DFT results

Within PBEsol, CoMn<sub>3</sub> (Fm-3m) (remark: doubtful) is found to have a C<sub>12</sub> of 154.5 GPa, a C<sub>44</sub> of 130.2 GPa, a maximum local spin moment of 2.524 Bohr magnetons, a ν (Hill average) of 0.286, a longitudinal acoustic velocity (polycrystalline average) of 6.264 km s⁻¹ and a polycrystalline transverse sound velocity of 3.428 km s⁻¹.
The (100) surface of BaRuZnP (P4/nmm) (5.9 Å film) was studied in BEEF-vdW, where its work function equals 3.41 eV.
The neutral Al vacancy (site 2 of 3) in Al<sub>5</sub>Rh<sub>4</sub>Ir (P4/mmm) (40-atom cell, from the pure elements) was studied in r2SCAN, where its formation energy equals 2.42 eV.
Within r²SCAN+D3(BJ), a 2D form of In<sub>2</sub>Sb<sub>2</sub>Se<sub>3</sub>Te<sub>3</sub> (P1) (1 layer) is found to have an average DOS within approximately ±0.2 eV of the Fermi level of 0.321 states/eV per atom.
A neutral Mo-on-Nb antisite in Ta2NbMo3 (P4/mmm) (24-atom cell) was studied in HSE06, where its average DOS within approximately ±0.4 eV of the Fermi level equals 0.586 states/eV per atom.
Within AM05, VCs<sub>2</sub>Br<sub>6</sub> (Fm-3m) is found to have an average DOS within approximately ±0.4 eV of the Fermi level of 0.461 states/eV per atom, a DOS spin polarization near E<sub>F</sub> of 98.06 % and a maximum local spin moment of 1.090 Bohr magnetons.
La2AsSb (P63/mmc) was studied in PBEsol (remark: without LO-TO splitting), where its highest-frequency Γ mode without LO–TO splitting equals 165 1/cm.
hexagonal close-packed Y was studied in HSE06, where its average DOS within approximately ±0.4 eV of the Fermi level equals 1.423 states/eV per atom.
Hf5SnSb2 (C2/c) was studied in r2SCAN, where its average DOS within approximately ±0.4 eV of the Fermi level equals 0.655 states/eV per atom.
Within HSE03, a (001) slab of CuNiTe (P4/nmm) (17.3 Å film) is found to have a calculated E<sub>g</sub> of 0.00 eV.
Within PBEsol, Co<sub>9</sub>Ir<sub>2</sub>Ru (P-6m2) is found to have an a of 2.573 angstrom and a c of 24.07 angstrom.
A (110) slab of RhIr<sub>2</sub>Fe (Pmm2) (8.7 Å film) was studied in PBEsol (remark: not the ground state), where its mean nearest-neighbour distance equals 2.595 angstrom, its film thickness measured between the outermost atomic centers equals 6.466 angstrom and its closest atom–atom distance equals 2.580 angstrom.